Q: What does band alignment (HSE06, as a correction to r2SCAN+rVV10) give for a (0 0 1) slab of WBS4 (No. 4) (against: water)?
A: The HER driving force of conduction-band electrons at pH 7 from HSE06 is 0.60 eV, the E(O₂/H₂O) − EV (HSE06, pH 7) is 0.62 eV and the lesser of the H₂ and O₂ evolution margins in neutral water at the lowest-energy facet with the HSE06 hybrid functional is 0.60 eV.

Q: What does band alignment (HSE06, as a correction to r2SCAN+rVV10) give for a (1 0 0) slab of LiCuSiS3 (No. 4) (against: water)?
A: The HER driving force of conduction-band electrons at pH 7 from HSE06 is 1.32 eV, the E(O₂/H₂O) − EV (HSE06, pH 7) is 0.55 eV and the lesser of the H₂ and O₂ evolution margins in neutral water at the lowest-energy facet with the HSE06 hybrid functional is 0.55 eV.

Task: estimate the band alignment (HSE06, as a correction to r2SCAN+rVV10) result for a (0 1 1) slab of Cs4K3NaW4S16 (No. 1) (against: water).
Answer: HER driving force of conduction-band electrons at pH 7 from HSE06 0.98 eV, E(O₂/H₂O) − EV (HSE06, pH 7) 0.43 eV and lesser of the H₂ and O₂ evolution margins in neutral water at the lowest-energy facet with the HSE06 hybrid functional 0.43 eV

Q: What does band alignment (HSE06, as a correction to r2SCAN+rVV10) give for a (1 0 0) slab of β-lead monoxide?
A: The HER driving force of conduction-band electrons at pH 7 from HSE06 is 1.77 eV, the E(O₂/H₂O) − EV (HSE06, pH 7) is -0.06 eV and the lesser of the H₂ and O₂ evolution margins in neutral water at the lowest-energy facet with the HSE06 hybrid functional is -0.06 eV.